DFT results

formula; case; functional; remark; ω_soft (E ∥ a) [cm-1]; soft-mode frequency along the b axis [cm-1]; ω_soft (E ∥ c) [cm-1]; ratio of the soft-mode dielectric strength to the ionic permittivity along a; soft-mode fraction of the ionic dielectric tensor component ε_ion,bb; fraction of the c-axis ionic permittivity due to the soft mode
SrZrO3 (perovskite, 8 f.u. cell, 1 Al in place of Zr, 1 F in place of O); minimum-energy configuration among those sampled, fully optimized, P1 symmetry, a ≤ b ≤ c in pseudocubic notation; PBEsol; "the same calculation in r2SCAN+rVV10 missed its lab check; the cell is polar, so this may be a frozen ferroelectric's response"; 222; 209; 201; 0.08; 0.09; 0.10
CaO in the rock-salt structure with Be occupying 1 of the 16 Ca sites in the cell; space group R3m, zero stress, pseudocubic axes with a ≤ b ≤ c; PBEsol; the same calculation in r2SCAN+rVV10 missed its lab check; 261; 261; 261; 0.19; 0.19; 0.19